DFT results

r²SCAN gives VW2C2N (Amm2) a formation energy of -0.5 eV/atom.
TM predicts that cobalt distannide (CoSn2) (I4/mcm) has an electronic DOS in a window of about ±0.2 eV centered on the Fermi energy of 0.453 states/eV per atom.
MACE-MPA-0 (machine-learned potential) predicts that ordered Mg0.5Zn0.5Lu (Fm-3m) has an incompressibility of 49 GPa.
LDA predicts that rock salt magnesium selenide has an average volume per atom of 20 Å^3/atom.
SevenNet-0 (machine-learned potential) gives MnNi2Ga (P4/mmm) (remark: doubtful: it relaxed to a cell whose proportions differ from the given one's by over 8%; without LO-TO splitting) a highest Γ-point phonon frequency of 223 cm-1.
HSE06 predicts that ordered Ta0.5Nb0.5MoP2 (Pmm2) has an average volume per atom of 15 Å^3/atom.
LDA predicts that In4AlAsN2Sb2 (Cm) has a theoretical Eg of 0.0 eV.
r2SCAN+rVV10 predicts that ordered MoS0.5Se1.5 (C2/m) has an electronic DOS in a window of about ±0.4 eV centered on the Fermi energy of 0.497 states/eV per atom.
r2SCAN+SOC predicts that PtTiCuAl3 (Pmm2) has a formation energy of -0.5 eV/atom.
GLLB-SC gives GaAl2P3 (P3m1) (biaxial ε∥ = -1.2%, (0001) plane) a theoretical Eg of 2.5 eV.
PBEsol predicts that 10H-zinc sulphide (P6_3mc) (biaxial ε∥ = +0.75%, (11-20) plane) has a strain energy Es of 0.941 meV atom⁻¹ and an average of the two in-plane principal stresses (tension taken as positive) of 1.048 GPa.
PBEsol gives BaSc2Y (P4/mmm) (remark: without LO-TO splitting) a highest Γ-point phonon frequency of 171 cm-1.
PBEsol gives MgPb3S4 (C2/m) an average volume per atom of 24 Å^3/atom.
r²SCAN gives L12 Al3Y (Pm-3m) a lowest zone-center optical phonon frequency (negative if imaginary) of 178.6 cm-1, an EPC constant λ of 0.252 and an electron mean free path (EMFP) at 300 K of 18.55 nm.
HSE06 gives Ag4Al3 (Immm) an average volume per atom of 17 Å^3/atom.
PBEsol gives ordered Mg0.25Zn0.25Cd0.5Te (Amm2) an incompressibility of 42 GPa.